DFT results

At the PBEsol+DMFT level, TiAl3-type NbGa3 shows a maximum long-time d-shell magnetic moment in the paramagnetic phase of 0.061 μB, a largest equal-time local magnetic moment of any d shell of 1.713 μB and a QP mass enhancement of 1.085. According to PBEsol+DMFT, ZrCo2P2 (P-3m1) (at 3 GPa) has a maximum long-time d-shell magnetic moment in the paramagnetic phase of 0.146 μB, a largest equal-time local magnetic moment of any d shell of 1.378 μB and a QP mass enhancement of 1.226. According to PBEsol+DMFT, MgZrTiO5 (Cmc21) has a maximum long-time d-shell magnetic moment in the paramagnetic phase of 0.000 μB and a largest equal-time local magnetic moment of any d shell of 1.165 μB. At the PBEsol+DMFT level, TiNbV4 (#216) shows a maximum long-time d-shell magnetic moment in the paramagnetic phase of 0.303 μB, a largest equal-time local magnetic moment of any d shell of 1.914 μB and a QP mass enhancement of 1.252. According to PBEsol+DMFT, ordered MnS0.75Te0.25 (#8) (with the lattice vectors of Cd4S3Te) has a maximum long-time d-shell magnetic moment in the paramagnetic phase of 4.865 μB and a largest equal-time local magnetic moment of any d shell of 4.879 μB. At the PBEsol+DMFT level, Heusler NbNi2Sn shows a maximum long-time d-shell magnetic moment in the paramagnetic phase of 0.129 μB, a largest equal-time local magnetic moment of any d shell of 1.726 μB and a QP mass enhancement of 1.220. According to PBEsol+DMFT, WTiMoS6 (#156) has a maximum long-time d-shell magnetic moment in the paramagnetic phase of 0.043 μB, a largest equal-time local magnetic moment of any d shell of 1.733 μB and a QP mass enhancement of 1.075. At the PBEsol+DMFT level, Ti2CO (#164) (with the lattice vectors of Ti2CN) shows a maximum long-time d-shell magnetic moment in the paramagnetic phase of 0.293 μB, a largest equal-time local magnetic moment of any d shell of 1.554 μB and a QP mass enhancement of 1.297. According to PBEsol+DMFT, FeCuP (#129) has a maximum long-time d-shell magnetic moment in the paramagnetic phase of 0.210 μB, a largest equal-time local magnetic moment of any d shell of 1.661 μB and a QP mass enhancement of 1.338. At the PBEsol+DMFT level, NbMnRuIr (#216) (biaxial ε_∥ = +1%, (111) plane) shows a maximum long-time d-shell magnetic moment in the paramagnetic phase of 3.925 μB and a largest equal-time local magnetic moment of any d shell of 4.030 μB. At the PBEsol+DMFT level, Y2VCu3 (#166) (with the lattice vectors of Y2VIr3) shows a maximum long-time d-shell magnetic moment in the paramagnetic phase of 2.747 μB and a largest equal-time local magnetic moment of any d shell of 3.128 μB. At the PBEsol+DMFT level, CaTiZnGa (F-43m) shows a maximum long-time d-shell magnetic moment in the paramagnetic phase of 1.039 μB, a largest equal-time local magnetic moment of any d shell of 1.952 μB and a QP mass enhancement of 1.886.